DFT results

InClF2 in Cmcm, (010) surface
functional: r2SCAN+rVV10
ionization energy (IE) calculated with a semilocal XC functional: 8.46 eV
EA (semi-local DFT): 6.06 eV

AlB3O6 in #12, (2 0 1) face
functional: r2SCAN+rVV10
remark: the crystal distorts in a learned potential
ionization energy (IE) calculated with a semilocal XC functional: 7.75 eV
EA (semi-local DFT): 1.94 eV

Sr5LaAlHf3Ge2O18 in #11, (0 0 1) face, against: GaN
functional: r2SCAN meta-GGA
remark: from the mean of two faces 1.3 eV apart; about 0.3 eV more on a face of like energy
ionization energy (IE) calculated with a semilocal XC functional: 4.84 eV
EA (semi-local DFT): 0.11 eV

Cs3LuH6 in P-1, (110) surface
functional: r2SCAN meta-GGA
remark: about 1.1 eV more on a face of like energy
ionization energy (IE) calculated with a semilocal XC functional: 3.67 eV
EA (semi-local DFT): 0.44 eV

ZnNiF6 in R-3, (01-12) surface
functional: r2SCAN+rVV10
ionization energy (IE) calculated with a semilocal XC functional: 10.21 eV
EA (semi-local DFT): 8.31 eV

Li8Zn4GaGe2VS16 in #111, (1 1 0) face
functional: r2SCAN+rVV10
remark: a learned potential puts a cut that couldn't be used 0.12 J/m² lower
ionization energy (IE) calculated with a semilocal XC functional: 6.19 eV
EA (semi-local DFT): 4.26 eV

Ra2Ba2O(O2)3 in Pmma, (401) surface
functional: r2SCAN+rVV10
remark: the crystal distorts in a learned potential
ionization energy (IE) calculated with a semilocal XC functional: 3.68 eV
EA (semi-local DFT): 0.73 eV

KLiO in #129, (0 0 1) face
functional: r2SCAN+rVV10
ionization energy (IE) calculated with a semilocal XC functional: 1.49 eV
EA (semi-local DFT): -2.65 eV